DFT results

Task: estimate the PBE0-D3(BJ)/SMD//B3LYP-D4 result for Si-O bond cleavage in Si(OSiH3)3-OH by H2O(aq) aided by NH4⁺, with Si(OSiH3)3-OH as a model cluster for SiO2 (3 additional explicit H₂O, etchant at 1 mol L⁻¹, associative reaction path) (remark: this method missed its lab check).
Answer: Gibbs energy of activation at 25 °C taken as the largest increase from the reactants or any preceding minimum 85.6 kJ mol⁻¹ and log10 of the pseudo-first-order Eyring rate constant per bond in s⁻¹ at 25 °C and 1 mol/L etchant -2.2